First-principles data

Calculations on the reaction S(g) → S(surface) on silicon (100) surface, initially bare with p(2×2) buckled dimers, with 3.4 × 10¹⁴ S atoms/cm² adsorbed (1.18 nm^2 surface supercell) with r2SCAN+rVV10 (remark: this method missed its lab check on metals; a rebuilt layer, which a real surface needn't reach) yield an avg. reaction energy, zero to current coverage of -4.89 eV.
With PBEsol + Landauer transport, we obtain for interstitial B at the Σ5 (310)[001] symmetric tilt grain boundary in θ-CuAl2 (solute coverage 1.1 atoms/nm²) (remark: the same calculation in r2SCAN missed its lab check on pure metals' clean boundaries; may include another fault beside the boundary; may not be converged) a segregation-induced change in GB specific resistance of 0.126 fΩ m², an areal resistance of 0.573 fΩ m², a mean reflection coefficient for electrons of 35.4 % and an areal Landauer conductance of 0.6181 ×10¹⁵ S/m².
Calculations on an O atom (neighbours In at 2.07 Å (which has 5 O), In at 2.10 Å (5 O), In at 2.18 Å (5 O), In at 2.46 Å (6 O)) in amorphous In-Ga-Zn oxide (In:Ga:Zn = 5:1:3) (defect-free, quenched sample 5, 1 eV broadening, energy scale calibrated to ZnO's measured peak) with r2SCAN with a full core hole (remark: such values missed their lab check; a learned potential made the glass) yield a X-ray absorption onset E_onset at the O K edge (0.25 Mb criterion) of 531.47 eV, an O K-edge XAS intensity-weighted average energy (IWAE, 528–548 eV) of 538.25 eV, a location of the 1st of 2 maxima in the O K-edge absorption cross-section of 533.0 eV and an energy position of oxygen K-edge XANES peak 2 of 2 of 537.5 eV.
Calculations on an In atom (bonded to 6 O at 2.12 to 2.25 Å) (the higher in coupling of 2 such) in amorphous oxide with a metal composition of In:Ga:Zn = 3:1:1 (quenched structure 7, no defects) with r2SCAN with semicore states (remark: such values missed their lab check, which had only other elements; a learned potential made the glass) yield a ¹¹⁵In nuclear quadrupole coupling constant (C_Q) of -114 MHz.
With r2SCAN on r2SCAN+rVV10 geometries, we obtain for a polar o-phase (Pca21) Hf0.5Zr0.5O2 (001) film with 6 layers of metal ions and vacuum on both sides (P along c, Hf/Zr alternating planes, 1×2, +P face capped with 2 OH⁻ and −P face with 2 H⁺, 2×Lu_Hf and 1×V_O per 53 Å² cell, dopants in the topmost cation layer at the H⁺-capped −P face) (remark: not checked against measurements) a Lu doping energy relative to bixbyite Lu2O3 as reactant and monoclinic HfO2 as product of -0.228 eV per Lu.
With HSE06 on r2SCAN geometries, we obtain for an O atom (bonded to 3 In and 1 Zn; 3.11 Å from the defect) at an O vacancy with one H 4.0 Å away (charge -1; as H on metal; the missing O was bonded to 2 In and 2 Zn; the metals nearest to the vacant site are In at 1.3 Å, In at 1.7 Å, In at 2.8 Å, Zn at 3.8 Å and Ga at 3.8 Å) in amorphous In-Ga-Zn oxide (In:Ga:Zn = 3:1:2) (remark: such values missed their lab check; a learned potential made the glass; metals trap two of the electrons, and in HSE06 such forms are almost never as stable as charge +1; the sign means little, as η is near 1) a C_Q (e²qQ/h) of ¹⁷O of 1.82 MHz.
Calculations on the Si-Si bond oxidation step in aqueous H2SO5 for SiHF-Si on a (100)-like edge of a ten-atom cage cluster cut from bulk Si and terminated with H (+3 explicit H2O, [preassociated etchant] = 1 M, stepwise oxidation) with PBE0-D3(BJ)/SMD//B3LYP-D4 (remark: this method missed its lab check; the change with temperature is unreliable) yield a log₁₀(k_TST/s⁻¹) per bond (80 °C, [preassociated etchant] = 1 M) of -2.0 and a log₁₀(k_TST/s⁻¹) per bond (130 °C, [preassociated etchant] = 1 M) of -1.4.
With r2SCAN+rVV10//rev-vdW-DF2, we obtain for the splitting of surface-bound SiH2Cl2 into adsorbed SiHCl2 and one hydrogen adatom on the silicon-terminated (110) face of Mo3Si precovered with 5.9 iodine atoms per square nanometer (cell cross-section 1.35 nm^2) (remark: not checked against measurements; an adsorbed state may be short-lived) a reaction energy relative to isolated adsorbed species, without coadsorbate interactions of 1.04 eV.
Calculations on the (Nb_Zr–La_Zr) defect complex in m-zirconia (charge +1, spin 1/2, about C1 symmetry, nucleus: O with 2 Zr at 2.06 to 2.11 Å, 1 O at 2.10 Å and 1 La at 2.36 Å, 2.1 Å from the atom with the most spin) with r2SCAN on HSE06 geometries (remark: a lower, rearranged state exists) yield a quadrupolar coupling constant χ of oxygen-17 of -7.02 MHz and a spin density integrated over the atom's Voronoi cell of 0.446 electrons.
Calculations on the reaction Ga-O-H* + SiH3(NiPr2) → Ga-O-SiH3* + HNiPr2 (next cycle's ligand exchange; following O-H* + GaMe3 → O-GaMe2* + CH4 and then O-GaMe2* + H2O → O-GaMe(OH)* + CH4 and then O-GaMe(OH)* + H2O → O-Ga(OH)2* + CH4; the grafted Ga is bonded to one O and one OH of the surface) on (101)-oriented alpha-cristobalite SiO2 with a silanol number of 4.9 OH/nm2 (all single silanols) (slab area 1.63 nm² per cell) with transition-state theory on HSE06-D3(BJ)//r2SCAN+rVV10 with a ωB97M-V cluster correction (remark: r2SCAN+rVV10 missed its lab check on barriers; a barrierless path may exist; the reference surface relaxed to a lower form; the starting fragment isn't quite the equation's) yield a log10 of k in s⁻¹ for the step from an intermediate over the barrier at 100 °C of 0.8, a log10 of k in s⁻¹ for the step from an intermediate over the barrier at 200 °C of 3.1, a log10 of k in s⁻¹ for the step from an intermediate over the barrier at 300 °C of 4.7 and a log10 of k in s⁻¹ for the step from an intermediate over the barrier at 400 °C of 5.7.
With optB88-vdW//rev-vdW-DF2, we obtain for the reaction 5 Ti(CH3)2Cp2(g) + 12 SiHCl3(g) → Ti5Si3(s) + 9 SiCl4(g) + 10 CpH(g) + 5 C2H4(g) + 6 H2(g) (remark: this method missed its lab check, putting depositions too far uphill) an electronic reaction energy ΔEr of 9.28 eV, a free energy change of the reaction at 200 °C, 1 bar of each gas of 0.34 eV, a free energy change of the reaction at 300 °C, 1 bar of each gas of -1.36 eV and a free energy change of the reaction at 400 °C, 1 bar of each gas of -3.01 eV.
With r2SCAN on r2SCAN+rVV10 geometries, we obtain for reacted InMe3 (split into CH3In (on N) and 2 × CH3 (on Si)) on clean β-Si3N4(10-10) surface (adsorption density 0.76 nm⁻²) (remark: other products may be lower) an adsorbate-induced vacuum level shift relative to the adsorbate-free surface of -1.29 eV.
With PBEsol on HSE06+D3(BJ) geometries, we obtain for an O dangling bond (backed by one Hf) with F in place of the O (charge 0; 1.5 Å into the amorphous HfO2 from the interface; nearest its centre are F at 0.0 Å, Hf at 1.9 Å and O at 2.9 Å) in a stack of amorphous HfO2 on single-layer WS2 (remark: atoms' shifts narrowly missed their lab check; one small model of the interface) a defect-induced initial-state ΔEB(O 1s) for one atom at a distance of 4.1 Å from the defect center of -0.01 eV.
With RPBE//r2SCAN+rVV10, we obtain for the reaction La* + 3 Htfac(g) → La vacancy holding 3 H + La(tfac)3(g) (tfac = trifluoroacetylacetonate) at a top La atom (originally bonded to 6 O) on pristine hexagonal La2O3(0001) (1.20 nm^2 surface supercell) (remark: r2SCAN+rVV10 missed its lab check on which materials etch) an overall reaction energy, normalized per atom removed of -2.22 eV.
Calculations on the gas-phase dissociative electron attachment e⁻ + As(OH)(OiPr)2 → As(OiPr)2⁻ + OH with B2GP-PLYP-D3(BJ)//ωB97X-D3(BJ) (remark: not checked against measurements) yield a 0 K thermochemical threshold energy of 2.91 eV.
Calculations on a Ga atom (bonded to 4 O; 3.14 Å from the defect) at interstitial H (charge -1; as a hydroxyl; nearest metals Ga at 2.4 Å, In at 2.5 Å, Ga at 2.7 Å, Zn at 2.7 Å and In at 2.7 Å) in amorphous oxide with a metal composition of In:Ga:Zn = 2:1:1 with LAK on r2SCAN geometries (remark: such values missed their lab check; a learned potential made the glass; metals trap two of the electrons, and in HSE06 such forms are almost never as stable as charge +1; includes a lasting rearrangement of the glass) yield a ⁷¹Ga QCC (C_Q) of -16.3 MHz.
With r2SCAN meta-GGA, we obtain for an O atom (bonded to 3 In and 1 Zn; 3.06 Å from the defect) at interstitial H (charge -1; as a hydroxyl; nearest metals Zn at 2.2 Å, In at 2.3 Å, In at 2.4 Å, In at 2.6 Å and Zn at 2.7 Å) in amorphous InZnO_x (In/Zn = 2/1) (remark: not checked against measurements; a learned potential made the glass; it may ionize in a larger cell; metals trap two of the electrons, and in HSE06 such forms are almost never as stable as charge +1; includes a lasting rearrangement of the glass; without the cell's charged background, about 0.2 eV higher per unit of positive charge; with the core hole its sign may differ) an initial-state oxygen 1s core-electron binding energy minus its mean value in the film without defects of 0.49 eV and a defect-induced initial-state shift in the O 1s binding energy of the same atom of 0.23 eV.
With r2SCAN meta-GGA, we obtain for the (O_i–V_Ge) defect complex in zinc-blende Si0.5Ge0.5 (ordered alloy, charge state 0, C2v symmetry) a mean O–Si distance over 2 neighbors of the defect O atom in a 64-site cell with one k-point of 1.686 angstrom and a net μ_spin of 0 μB.
Calculations on the reaction O-H* + O-La(OH)2* → (O)2La(OH)* + H2O (condensation; following O-H* + LaCp3 → O-La(C5H5)2* + CpH and then O-La(C5H5)2* + H2O → O-La(C5H5)(OH)* + CpH and then O-La(C5H5)(OH)* + H2O → O-La(OH)2* + CpH; the grafted La is bonded to one O and two OH of the surface) on α-Al2O3(0001) bearing 15.3 bridging OH per nm² (hydroxylated) (slab area 1.37 nm² per cell) with r2SCAN+rVV10 yield a calculated band gap of the thin slab before the reaction step (surface states included) of 4.58 eV, a calculated transition-state bandgap of the thin slab with surface states included of 4.59 eV and a calculated E_gap (thin slab, incl. surface states, after reaction, any gas product removed) of 4.32 eV.
With r2SCAN+rVV10, we obtain for ferroelectric orthorhombic (Pca2_1) Hf0.5Zr0.5O2(111) sandwiched between short-circuited Rh(111) electrodes (6 cation planes thick, ordered alloy, fcc Rh strained to fit the film, abrupt single-domain model, polarization counted from cubic fluorite, polarized from bottom to top, with one O vacancy just above cation plane 4 from the bottom (by its place in the cubic fluorite), on a site that is fourfold in the bulk, one per 45 Å², neutral cell, planes counted from the interface that the polarization points away from) (remark: not checked against measurements) a cation ⟨q_Bader⟩ in cation layer 1 of 2.59 e, a cation ⟨q_Bader⟩ in cation layer 2 of 2.67 e, a cation ⟨q_Bader⟩ in cation layer 3 of 2.67 e, a cation ⟨q_Bader⟩ in cation layer 4 of 2.48 e, a cation ⟨q_Bader⟩ in cation layer 5 of 2.62 e and a cation ⟨q_Bader⟩ in cation layer 6 of 2.52 e.
Calculations on the (S_N–C_N) defect complex in wurtzite aluminum nitride (P6_3mc, No. 186) (Cs-symmetric defect, net charge +1) with PBEsol at r2SCAN's lattice yield a mean separation of the defect's carbon atom from 3 neighbouring aluminum atoms of 1.929 angstrom.
With PBE0-D3(BJ)//ωB97X-D3(BJ), we obtain for the gas-phase dissociation W(CO)4(PMe3) → W(CO)3(PMe3) + CO (remark: not checked against measurements) a D_0 of 2.11 eV.
Calculations on an individual Ni atom on the (100) surface of Pd with transition-state theory on r2SCAN+rVV10 with PBEsol's prefactor (remark: this method missed its lab check on barriers; the slab's magnetism may be an artefact) yield a site-to-site jump frequency per path along the easiest direction at 25 °C of 0.0063 s⁻¹, a site-to-site jump frequency per path along the easiest direction at 100 °C of 5.9 s⁻¹, a site-to-site jump frequency per path along the easiest direction at 250 °C of 14000 s⁻¹ and a site-to-site jump frequency per path along the easiest direction at 400 °C of 1.1e+06 s⁻¹.
With HSE06 on r2SCAN geometries, we obtain for Na on Zn's site at the Te core of the 30° Shockley partial in ZnTe (zinc telluride) (F-43m, No. 216) (b = (1/6)⟨112⟩, line along ⟨110⟩, gliding on (111), most stable core structure found, 17.3 Å of dislocation line per defect) (remark: not checked against measurements) a thermodynamically stable defect charge state at the core, midgap Fermi level of 1 e and an equilibrium charge state q in the bulk for EF = E_VBM + Eg/2 of -1 e.
Calculations on gaseous Sb(tBu)Cl2 (name: (tert-butyl)dichloroantimony) with r2SCAN-D4//ωB97X-D3(BJ) (remark: not checked against measurements) yield a first vertical ionization energy of 8.70 eV, an adiabatic ionization potential of 8.15 eV, an EA (adiabatic) of 1.52 eV and an E(neutral) − E(anion) at the anion's equilibrium geometry of 2.94 eV.
Calculations on the (P_Si–F_O) defect complex in Si2N2O (disilicon dinitride oxide) (Cmc2_1, No. 36) (-1 charge state, S = 1/2, symmetry close to C1) with PBEsol on HSE06 geometries (remark: this charge is never the stable one) yield a summed spin population Σρ(F) of 0.00 electrons, a summed spin population Σρ(N) of 0.28 electrons, a summed spin population Σρ(O) of 0.09 electrons, a summed spin population Σρ(P) of 0.41 electrons and a summed spin population Σρ(Si) of 0.22 electrons.
With r2SCAN meta-GGA, we obtain for the (O_S–Nb_Mo) defect complex in molybdenite (molybdenum disulfide) (P6_3/mmc, No. 194) (2H polytype, at the measured lattice, charge -1, Cs symmetry, local vibrational mode: the 3rd highest of 4) (remark: may lie within the host's longitudinal optical band) a harmonic vibrational frequency of 486 1/cm.
Calculations on Ni3Sn4 (C2/m, No. 12) with HSE06 hybrid DFT (remark: not checked against measurements) yield a ballistic conductance per unit area across the (001) plane of 0.498 ×10¹⁵ S/m², a ballistic conductance per unit area across the (100) plane of 0.426 ×10¹⁵ S/m², a ballistic conductance per unit area across the (010) plane of 0.642 ×10¹⁵ S/m², a ballistic conductance per unit area across the (110) plane of 0.622 ×10¹⁵ S/m², a ballistic conductance per unit area across the (101) plane of 0.446 ×10¹⁵ S/m² and a ballistic conductance per unit area across the (011) plane of 0.620 ×10¹⁵ S/m².
With r2SCAN+rVV10, we obtain for a free-standing (101) film of 6 cation layers cut from tetragonal (P42/nmc) Hf0.5Zr0.5O2 (indexed on a 3.6 × 3.6 × 5.2 Å cell, Hf and Zr in alternate planes, with 2 H2O taken up on each face, doped with 2 Gd for Hf and 1 O vacancy per 45 Å² cell, dopants in the middle layers) (remark: not checked against measurements; sensitive to the arrangement of H) a layer-resolved mean bond-vector change on doping, cation layer 1 from the higher-E_vac face of the pristine film of 0.13 angstrom, a layer-resolved mean bond-vector change on doping, cation layer 2 from the higher-E_vac face of the pristine film of 0.26 angstrom, a layer-resolved mean bond-vector change on doping, cation layer 3 from the higher-E_vac face of the pristine film of 0.45 angstrom, a layer-resolved mean bond-vector change on doping, cation layer 4 from the higher-E_vac face of the pristine film of 0.44 angstrom, a layer-resolved mean bond-vector change on doping, cation layer 5 from the higher-E_vac face of the pristine film of 0.11 angstrom and a layer-resolved mean bond-vector change on doping, cation layer 6 from the higher-E_vac face of the pristine film of 0.08 angstrom.
With rev-vdW-DF2, we obtain for an ordered monolayer of the carboxylic acid C12H24O2 (R-COOH → RCOO* + ½ H2, R = undecyl) on bare Au(111) (3.92 molecules per nm², 2 per cell) (remark: this kind of calculation missed its lab check; such tilts were far too large; without the herringbone reconstruction) a tail tilt ⟨θ⟩ from the surface normal of 50 °.
With r2SCAN+rVV10, we obtain for the reaction Cr* + MoF6(g) → [1 Mo in Cr's place, with 3 F adsorbed]* + CrF3(g) at a top Cr atom (originally bonded to 5 O) on pristine Cr2O3(01-12) surface (1.32 nm^2 surface supercell) (remark: not checked against measurements) a calculated reaction energy of the conversion reaction of -0.50 eV.
With LAK on r2SCAN geometries, we obtain for an O atom (bonded to 3 Ga; 2.84 Å from the defect) at interstitial H (charge +1; as a hydroxyl; nearest metals Ga at 2.4 Å, Ga at 2.4 Å, Ga at 2.8 Å, Ga at 3.0 Å and Ga at 3.3 Å) in amorphous Ga2O3 (a-Ga2O3) (remark: such values missed their lab check; a learned potential made the glass) a C_Q (e²qQ/h) of ¹⁷O of 3.93 MHz.